Computed values

## tetragonal SrTiO3 in I4/mcm, Mn on Ti's site, charge 0, spin 3/2, about C1 symmetry, nucleus: Sr with 12 O at 2.67 to 2.88 Å, 3.34 Å from the atom with the most spin, mean of 6 alike
HSE06 results
remark: some of the distortion may be the host's own; its structure isn't quite that of the measured centre; the isotropic part lacks core polarization
⁸⁷Sr A-tensor principal component with the smallest absolute value: -0.26 MHz
intermediate-magnitude principal value of the ⁸⁷Sr hyperfine tensor: -0.27 MHz
largest-magnitude principal value of the ⁸⁷Sr hyperfine tensor: -0.54 MHz